crystal & system & method & remark & result \\
\hline
amorphous Al$_{2}$O$_{3}$ surface with an OH density of 7.2 nm⁻² & reaction Ru(acac)3 → Ru(acac)2* + acac* (Ru(acac)3 = tris(acetylacetonato)ruthenium), cell footprint 2.22 nm² & r2SCAN+rVV10 & this method missed its lab check on barriers; one patch of a glass that a learned potential made; the slab has a lower form & transition-state energy relative to the separated reactants 0.30 eV; largest barrier from a minimum on the path itself 1.96 eV \\
bare Mo(110) & reaction MoCl5 → MoCl4* + Cl* at a full inhibitor layer of (dimethylamino)dimethyl(octyl)silane (bound by SiMe2(nOct)(NMe2) → SiC12H28N* + ½ H2; 2.6 per nm²), 1.54 nm² cell & rev-vdW-DF2//r2SCAN+rVV10 & not checked against measurements; from a constrained structure, not a true saddle & transition-state energy relative to the separated reactants -0.45 eV \\
bare Cu(111) slab & reaction Ru(EtCp)2 → C14H17Ru* + H* (by C-H scission; Ru(EtCp)2 = bis(ethylcyclopentadienyl)ruthenium) at a full inhibitor layer of butylsilane (bound by SiH3(nBu) → SiC4H11* + ½ H2; 6.1 per nm²), cell footprint 1.48 nm² & optB88-vdW//r2SCAN+rVV10 & not checked against measurements; a surface atom is drawn up, over an unknown barrier; from a constrained structure, not a true saddle & transition-state energy relative to the separated reactants 4.14 eV; energy barrier with respect to the adsorbed state 4.82 eV; E$_{TS}$(inhibited) − E$_{TS}$(uninhibited), each at its best site 3.96 eV \\
bare W(110) slab & reaction SiH2(NEt2)2 → SiH(NEt2)2* + H* (SiH2(NEt2)2 = bis(diethylamino)silane) at a full inhibitor layer of aniline (bound by aniline → C6H6N* + ½ H2; 2.7 per nm²), cell footprint 1.48 nm² & rev-vdW-DF2//r2SCAN+rVV10 & not checked against measurements; the top may be a constrained point on the way into the layer & transition-state energy relative to the separated reactants -0.14 eV; E$_{TS}$(inhibited) − E$_{TS}$(uninhibited), each at its best site 3.27 eV \\